r2SCAN+SOC gives orthorhombic MoNiAg₂Al₆ (Amm2) (at 9 GPa) a N(E) within ~0.2 eV of E_F of 0.276 states/eV per atom.
PET-OMat-S (machine-learned potential) gives Cu4InSn2Sb (Pmm2) a bulk modulus B_0 of 72 GPa.
SevenNet-l3i5 (machine-learned potential) gives SmOCl (R-3m) a ΔH_f of -3.08 eV atom⁻¹. When SmOCl (tetragonal, P4/nmm) is measured, the formation enthalpy is -1000.4 kJ/mol (298 K).
MACE-MPA-0 (machine-learned potential) predicts that Cu7AgIn (Imm2) has an average volume per atom of 13.8 Å³ per atom.
DFT (PBEsol) gives orthorhombic IrGa (Pnma) a Debye temperature from elastic constants of 253.0 K.
r2SCAN meta-GGA predicts that trigonal Mn₂Rh₃Ge (P3̄m1) (at 6 GPa) has an average volume per atom of 13.4 Å³ per atom.
PET-MAD-S 1.6 (machine-learned potential) predicts that BaAg2ZnSn (Imm2) has an average volume per atom of 25.0 Å³ per atom.
DFT-LDA gives cubic Cu₇In (Fm3̄m) a ΔH_f of 0.04 eV atom⁻¹.
r2SCAN meta-GGA gives tetragonal BeHg₃S₄ (I4̄2m) a unit cell dimension a of 5.669 Å, a unit-cell parameter c of 11.20 Å, a theoretical density of 6.816 g/cm3 and a mean NN distance of 2.293 Å.
rVV10 predicts that monoclinic HfTeSe₄ (P2/m) has a ΔH_f of -0.61 eV atom⁻¹.
DFT (PBEsol) gives CaCoPd2Ga4 (R-3m) a net spin moment of 0.06 μB/atom.
r2SCAN meta-GGA predicts that orthorhombic Mg₃SSe₂ (Immm) (remark: doubtful) has an average electron effective mass of 0.32 mₑ.
r2SCAN meta-GGA gives rhombohedral In₇P₂As₄Sb (R3m) (at 6 GPa) an average volume per atom of 26.3 Å³ per atom.
DFT (PBEsol) gives orthorhombic Al₂Pt (Cmc2₁) a N(E) within ~0.2 eV of E_F of 0.274 states/eV per atom.
r2SCAN meta-GGA predicts that hexagonal Ti₆RuTeSe (P6̄2m) has a ΔH_f of -0.60 eV atom⁻¹.
DFT (PBEsol) gives TiNiCo2 (P4/mmm) a N(E) within ~0.2 eV of E_F of 0.945 states/eV per atom, an average band velocity magnitude at E_F of 2.384 10⁵ m/s, a spin polarization near the Fermi level of -51.83 %, a G_VRH of 106.9 GPa, a Hill Young's modulus E_H of 275.1 GPa and a C11 of 306.7 GPa.